{"formula": "K3TaSe4", "sg": "I-42m", "xc": "LDA", "ΔHf [eV per atom]": -1.04}
{"formula": "Au3AgIn4", "sg": "R3, no. 146", "xc": "PBEsol", "ΔHf [eV per atom]": -0.17}
{"formula": "CdI2-type SiS2", "sg": "P-3m1", "xc": "LDA", "ΔHf [eV per atom]": -0.74, "experimental value": "SiS2 (Ibam): formation enthalpy = -250.6 kJ/mol, or -0.8658 eV/atom (298 K)"}
{"formula": "ZnSnBi2", "sg": "P4/mmm, no. 123", "xc": "r2SCAN", "ΔHf [eV per atom]": 0.29}
{"formula": "KAuC2N2", "sg": "R-3m, no. 166", "xc": "r2SCAN", "remark": "doubtful: it relaxed to a cell whose proportions differ from the given one's by over 8%", "ΔHf [eV per atom]": -0.18}
{"formula": "ordered SnSe0.75S0.25", "sg": "C2, no. 5", "xc": "PBEsol", "ΔHf [eV per atom]": -0.30}
{"formula": "Nb3Ru5Ir4", "sg": "Pmmm, no. 47", "xc": "HSE06", "ΔHf [eV per atom]": -0.50}
{"formula": "Zr2SnS4Te2", "sg": "Cm, no. 8", "xc": "MS-PBEl", "remark": "doubtful: it includes the strain energy of another functional's geometry", "ΔHf [eV per atom]": -0.92}
{"formula": "RbMgAs", "sg": "P4/nmm, no. 129", "xc": "PBEsol", "ΔHf [eV per atom]": -0.66}
{"formula": "C10H8P3O6V", "sg": "C2, no. 5", "xc": "rVV10", "ΔHf [eV per atom]": -0.41}
{"formula": "UCoGe", "sg": "P6_3/mmc, no. 194", "xc": "r2SCAN", "remark": "doubtful", "ΔHf [eV per atom]": -0.33}
{"formula": "C10H6In2F4N4", "sg": "C2/m", "xc": "r2SCAN+rVV10", "remark": "doubtful: it includes the strain energy of another functional's geometry", "ΔHf [eV per atom]": -0.31}
{"formula": "SnZnS2", "sg": "P6_3mc, no. 186", "xc": "r2SCAN+rVV10", "ΔHf [eV per atom]": -0.60}
{"formula": "Mg6SnO8", "sg": "Fm-3m, no. 225", "xc": "HSE06", "ΔHf [eV per atom]": -2.57}
{"formula": "RuSbP", "sg": "Pmn2_1, no. 31", "xc": "r2SCAN", "ΔHf [eV per atom]": -0.43}
{"formula": "HfFeCo4", "sg": "F-43m, no. 216", "xc": "HSE06", "remark": "doubtful: it includes the strain energy of another functional's geometry", "ΔHf [eV per atom]": -0.15}
{"formula": "Ag6Cu3AlIn2", "sg": "C2/m, no. 12", "xc": "LDA", "remark": "doubtful: it includes the strain energy of another functional's geometry", "ΔHf [eV per atom]": 0.01}
{"formula": "wolframite-type MgMoO4", "xc": "PBEsol", "ΔHf [eV per atom]": -2.39, "experimental value": "MgMoO4 (C2/m): formation enthalpy = -341.2 kcal/mol (298 K, EMF)"}
{"formula": "GaMnIr2", "sg": "P4/mmm, no. 123", "xc": "PBEsol", "ΔHf [eV per atom]": -0.30}
{"formula": "ZrTeS4", "sg": "P2/m", "xc": "MS0", "remark": "doubtful: it includes the strain energy of another functional's geometry", "ΔHf [eV per atom]": -0.80}
{"formula": "W2N3I3", "sg": "Pm, no. 6", "xc": "rVV10", "ΔHf [eV per atom]": -0.24}
{"formula": "RbIrBiO6", "sg": "P312, no. 149", "xc": "MACE-MPA-0 (machine-learned potential)", "ΔHf [eV per atom]": -1.11}
{"formula": "TaVCN", "sg": "R-3m, no. 166", "xc": "PBEsol", "ΔHf [eV per atom]": -0.86}
{"formula": "Ca2CoO3Br", "sg": "P4/nmm, no. 129", "xc": "LDA", "remark": "doubtful: it includes the strain energy of another functional's geometry", "ΔHf [eV per atom]": -2.36}